First-principles data

Formula  System  Theory  Remark  E_th (thermochemical, 0 K) [eV]
gas-phase dissociative electron attachment e⁻ + ZnMe(NHMe) → Zn(NHMe) + CH3⁻  -  B2GP-PLYP-D3(BJ)//ωB97X-D3(BJ)  not checked against measurements  3.22
ionizing collision of an electron with a free InF2Cl molecule producing InF2 + Cl⁺ + 2e  -  CCSD(T)//ωB97X-D3(BJ)  not checked against measurements  16.52
the gas-phase dissociative ionization e⁻ + WO2(OMe) → WO2 + OCH3⁺ (rearranged) + 2 e⁻  -  r²SCAN-D4//ωB97X-D3(BJ)  not checked against measurements  12.27
gas-phase dissociative electron attachment e⁻ + EtCOOH → C2H5⁻ + HOCO  parent molecule: propionic acid  CCSD(T)//ωB97X-D3(BJ)  not checked against measurements  4.24
gas-phase dissociative ionization e⁻ + BMe(NH3) → BMe⁺ + NH3 + 2 e⁻  -  r²SCAN-D4//ωB97X-D3(BJ)  not checked against measurements  8.84
gas-phase dissociative electron attachment e⁻ + CMe4 → CH2tBu⁻ + H  parent molecule: neopentane  CCSD(T)//ωB97X-D3(BJ)  not checked against measurements  4.20
gas-phase ion-pair formation e⁻ + SiCl3(acac) → SiCl2(acac)⁺ + Cl⁻ + e⁻  acac: acetylacetonato  ωB97M-V//ωB97X-D3(BJ)  not checked against measurements  5.36
gas-phase dissociative ionization e⁻ + SiH2F(NsBu2) → SiHF(NsBu2) + H⁺ + 2 e⁻  -  r²SCAN-D4//ωB97X-D3(BJ)  not checked against measurements  17.42
electron-impact cracking of AuBr2 gas to AuBr⁺ + Br + 2e⁻  -  CCSD(T)//ωB97X-D3(BJ)  not checked against measurements  11.86
electron ionization of gaseous B(CF3)Cl2 with neutral loss of BCl2 to leave CF3⁺ and 2 free electrons  -  ωB97M-V//ωB97X-D3(BJ)  not checked against measurements  13.32
gas-phase ion-pair formation e⁻ + NMe3 → CH2NMe2⁺ + H⁻ + e⁻  parent molecule: trimethylamine  r²SCAN-D4//ωB97X-D3(BJ)  not checked against measurements  8.69
gas-phase dissociative ionization e⁻ + RuMe2 → RuMe + CH3⁺ + 2 e⁻  -  CCSD(T)//ωB97X-D3(BJ)  not checked against measurements  12.13
gas-phase DEA reaction TiOCl + e⁻ → TiCl⁻ + O  -  PBE0-D3(BJ)//ωB97X-D3(BJ)  not checked against measurements  5.76
the gas-phase dissociative ionization e⁻ + HfCp2Me → HfCp2⁺ + CH3 + 2 e⁻  -  B2GP-PLYP-D3(BJ)//ωB97X-D3(BJ)  not checked against measurements  8.50
gas-phase dissociative electron attachment e⁻ + MoO2Cl(OMe) → MoOCl(OMe)⁻ + O  -  PBE0-D3(BJ)//ωB97X-D3(BJ)  not checked against measurements  4.74
electron ionization of gaseous RuBr2(CO)3 with neutral loss of RuBr2(CO)2 to leave CO⁺ and 2 free electrons  -  ωB97M-V//ωB97X-D3(BJ)  not checked against measurements  15.43